## PbSn<sub>3</sub>O<sub>8</sub> (space group Cmmm, No. 65)
G0W0@r²SCAN, before the exciton results
computed E<sub>g</sub> (G0W0, no excitonic correction): 2.12 eV

## α-lithium aluminum oxide (space group R-3m, No. 166)
G0W0@r²SCAN, before the exciton results
computed E<sub>g</sub> (G0W0, no excitonic correction): 10.10 eV